Compound	Case	Functional	Result
[Ga(C2H3N3)2(OH)(H2O)3]²⁺ in aqueous solution	octahedral, singlet, ligand bound by 2 ring N, protonated at ring N ×2; ligand, in any protonation state: 1,2,4-triazole	B3LYP-D4/C-PCM with no outer waters	r(O–H) for the most positive H 0.973 Å; zero-point vibrational energy (ZPVE) 559.5 kJ/mol; coordination number of Ga 6
water-solvated [SbBr(OH)2(H2O)] complex	seesaw, singlet	B3LYP-D4/C-PCM with no outer waters	r(O–H) for the most positive H 0.973 Å; zero-point vibrational energy (ZPVE) 130.4 kJ/mol; coordination number of Sb 4
water-solvated [Cr(C4H3O6)(H2O)3] complex	octahedral, quartet, ligand bound by 1 alcohol O and 2 carboxyl O, protonated at alcohol O; ligand, in any protonation state: L-tartrate	B3LYP-D4/C-PCM with no outer waters	r(O–H) for the most positive H 0.973 Å; zero-point vibrational energy (ZPVE) 409.5 kJ/mol; coordination number of Cr 6
water-solvated [Pb(C6H6O7)(H2O)5] complex	distorted pentagonal pyramidal, singlet, ligand bound by 1 carboxyl O, protonated at alcohol O and carboxyl O; ligand, in any protonation state: citrate	B3LYP-D4/C-PCM with no outer waters	r(O–H) for the most positive H 0.970 Å; zero-point vibrational energy (ZPVE) 656.5 kJ/mol; coordination number of Pb 6